Calculated properties

r²SCAN gives Fe5GaGe2 (I4/mmm) a K<sub>0</sub> of 133 GPa.
r²SCAN predicts that LiTi<sub>3</sub>O<sub>6</sub> (C2/m, monoclinic) has a K<sub>0</sub> of 167 GPa.
GGA-PBEsol predicts that HgPd2Te3 (P-3m1) has a K<sub>0</sub> of 57 GPa.
r²SCAN predicts that K<sub>3</sub>Au<sub>7</sub> (Cmmm, orthorhombic) has a K<sub>0</sub> of 57 GPa.